Calculated properties

crystal & space group & functional & remark & result \\
\hline
orthorhombic BaSr$_{2}$O$_{3}$ & Immm, No. 71 & r²SCAN+SOC & - & valence-band spin-splitting energy 0.00 meV; valence-band spin-splitting constant 0.00 eV Å; spin splitting Δ$_{CB}$ 0.00 meV; conduction-band spin-splitting constant α 0.00 eV Å \\
Mg4Au2Sn & R-3m & r2SCAN & - & optical dielectric constant (real part, 633 nm) -14; imaginary part of the dielectric function at 633 nm 27 \\
monoclinic Pb$_{2}$Cl$_{3}$F & C2/m, No. 12 & r²SCAN+rVV10 & - & atomic volume 26.8 Å³/atom \\
monoclinic NiIrZn & C2/m, No. 12 & r2SCAN & - & resistivity × MFP, worst axis 15.5 ×10⁻¹⁶ Ω m² \\
tetragonal Na$_{2}$TlSbS$_{4}$ & P$\bar{4}$2$_{1}$c, No. 114 & r²SCAN+SOC & - & valence-band spin-splitting energy 11 meV; spin splitting Δ$_{CB}$ 82 meV \\
rhombohedral PaNpO$_{4}$ & R$\bar{3}$m, No. 166 & r²SCAN+U & - & mean Pa Bader volume 15.1 Å³; mean Np Bader volume 17.6 Å³; mean O Bader volume 12.6 Å³ \\
monoclinic Y$_{3}$Sc$_{4}$ & C2/m, No. 12 & r2SCAN & - & formation energy 0.10 eV atom⁻¹ \\
Ba3Th2ZrAs6 & C2/m & r²SCAN+rVV10 & - & NN Zr–As separation 2.84 angstrom; NN Th–As separation 2.98 angstrom; NN Ba–As separation 3.27 angstrom \\
monoclinic Ti$_{4}$NbZn & C2/m, No. 12 & r2SCAN & - & magnitude of the Zn quadrupole coupling constant 3.87 MHz; position of the highest-frequency peak in the zinc NQR spectrum 1.03 MHz \\
rhombohedral SrLa$_{3}$Pd$_{8}$ & R3m, No. 160 & r2SCAN & metallic, and in good metals electrons carry most of the heat & K/G 3.47; P-wave velocity V$_{P}$ 4.00 km s⁻¹; transverse sound velocity 1.82 km s⁻¹; mean sound speed 2.05 km s⁻¹; Debye temperature 225 K; minimum phonon thermal conductivity 0.58 W/(m K) \\
hexagonal ZrRuSi & P$\bar{6}$2m, No. 189 & r2SCAN & - & colour parameter L* 78; colour parameter a* 0.00; CIELAB b* (+ yellow, − blue) 1; colour coordinate C* (CIELAB) 1 \\
monoclinic C$_{12}$H$_{8}$Cl$_{2}$N$_{2}$Pb & C2/c, No. 15 & HSE06 & - & theoretical E$_{gap}$ 3.21 eV \\
SrPd12Si6 & R-3m & r2SCAN & - & interband part of Im ε(ω) at a photon energy of 0.5 eV 57; interband part of Im ε(ω) at a photon energy of 0.75 eV 45; interband part of Im ε(ω) at a photon energy of 1 eV 34; interband part of Im ε(ω) at a photon energy of 1.25 eV 24; interband part of Im ε(ω) at a photon energy of 1.5 eV 23; interband part of Im ε(ω) at a photon energy of 2 eV 16 \\
inverse Heusler Mn$_{2}$NiGe & - & r2SCAN & - & interband part of Im ε(ω) at a photon energy of 3 eV 16; interband part of Im ε(ω) at a photon energy of 5 eV 9.9 \\
rhombohedral Cs$_{2}$Cu$_{3}$HfF$_{12}$ & R$\bar{3}$m, No. 166 & r2SCAN & - & magnitude of the Cu spin magnetic moment with spin-orbit coupling 0.75 Bohr magnetons; total spin moment (SOC included) 1.00 μB per formula unit \\
Li3Tl3VCl8 & R-3m & r²SCAN+U+rVV10 & - & atomic volume 23.8 Å³/atom \\
orthorhombic YZr$_{2}$Ga & Cmcm, No. 63 & r2SCAN & - & total magnetic moment per atom 0.00 μ_B/atom \\
hexagonal Ti$_{4}$C$_{3}$As & P6$_{3}$/mmc, No. 194 & r2SCAN & - & colour parameter L* 74; colour parameter a* 0.00; CIELAB b* (+ yellow, − blue) 0.00; colour coordinate C* (CIELAB) 0.00 \\
monoclinic Tl$_{2}$ZrBr$_{4}$Cl$_{2}$ & C2/m, No. 12 & r²SCAN+rVV10 & - & Cl 3p orbital occupancy per atom 5.4; VBM-referenced center of mass of the occupied Cl 3p partial DOS -1.88 eV \\
orthorhombic La$_{2}$YRu & Cmcm, No. 63 & r2SCAN & - & spectral reflectance R(λ) at 450 nm 56 %; spectral reflectance R(λ) at 550 nm 54 %; spectral reflectance R(λ) at 633 nm 53 %; spectral reflectance R(λ) at 650 nm 53 % \\
tetragonal LaPd$_{2}$Au$_{4}$ & I4/mmm, No. 139 & r2SCAN & - & bulk modulus B$_{0}$ 130 GPa \\
Ba2Pt6ZnGe & C2/m & r2SCAN & - & main component V$_{zz}$ of the EFG tensor at Ba 2.90 ×10²¹ V/m²; asymmetry parameter of the electric field gradient at Ba 0.96; magnitude of the Ba quadrupole coupling constant 16.6 MHz; position of the highest-frequency peak in the barium NQR spectrum 9.47 MHz; main component V$_{zz}$ of the EFG tensor at Zn -10.2 ×10²¹ V/m²; asymmetry parameter of the electric field gradient at Zn 0.27 \\
monoclinic Cs$_{4}$HI$_{2}$Br & P2/m, No. 10 & r²SCAN+rVV10 & - & atomic volume 48.2 Å³/atom \\
orthorhombic (NH$_{4}$)$_{3}$Ta$_{2}$(NH)$_{3}$Cl$_{7}$ & Cmcm, No. 63 & r²SCAN+rVV10 & - & mean Bader effective charge Q$_{B}$ of Ta 2.73 e; mean Bader effective charge Q$_{B}$ of N -1.28 e; mean Bader effective charge Q$_{B}$ of H 0.47 e; mean Bader effective charge Q$_{B}$ of Cl -0.69 e \\
triclinic MgV$_{5}$O$_{12}$ & P1, No. 1 & r²SCAN+U shifted to the HSE06 gap & - & theoretical energy difference ΔE (absorption onset minus band gap) 0.07 eV; energy at which direct absorption first reaches 10 per micrometre 1.90 eV; direct-transition absorption coefficient α(589 nm) 8.5 per μm; ideal PCE at 0.5 μm absorber thickness (direct transitions only) 26.3 % \\
tetragonal Y$_{2}$Pt$_{3}$AgSi$_{4}$ & P$\bar{4}$m2, No. 115 & r2SCAN & - & mean Bader effective charge Q$_{B}$ of Y 1.80 e; mean Bader effective charge Q$_{B}$ of Pt -2.08 e; mean Bader effective charge Q$_{B}$ of Ag -0.41 e; mean Bader effective charge Q$_{B}$ of Si 0.76 e \\
NbVPt2 & P4/mmm & r2SCAN & - & interband part of Im ε(ω) at a photon energy of 3 eV 19; interband part of Im ε(ω) at a photon energy of 5 eV 12 \\
monoclinic CsMnCl$_{4}$ & C2/m, No. 12 & HSE06 & - & theoretical E$_{gap}$ 2.17 eV \\
AgGa5Sn & P4/mmm & r2SCAN & - & formation energy 0.14 eV atom⁻¹ \\
monoclinic CsK$_{2}$CrF$_{6}$ & P2$_{1}$/c, No. 14 & r²SCAN+U & - & mean Bader effective charge Q$_{B}$ of Cs 0.93 e; mean Bader effective charge Q$_{B}$ of K 0.90 e; mean Bader effective charge Q$_{B}$ of Cr 2.05 e; mean Bader effective charge Q$_{B}$ of F -0.79 e \\
TlSrBr3 & P21/m & r²SCAN+SOC & - & r²SCAN energy gap with spin-orbit interaction 3.76 eV \\
monoclinic BaAg$_{2}$CuF$_{6}$ & P2$_{1}$/c, No. 14 & r²SCAN+U & - & atomic volume 15.6 Å³/atom \\